cubic yttria, complex of Ge at the Y position and H in an interstitial position, 0 charge state, on the 6-fold coordinated Y site (Y–O = 2.28 Å); r²SCAN; atoms-in-molecules (AIM) charge of one yttrium atom 4.2 Å from the defect's center 2.20 e; atoms-in-molecules (AIM) charge of one yttrium atom 4.6 Å from the defect's center 2.21 e